Simulation summary

PBEsol gives Ni2In-type BaF2 (P = 16 GPa) a hole mass (harmonic mean over directions) of 1.824 m_e and a median energy of the optical transitions of 13.14 eV.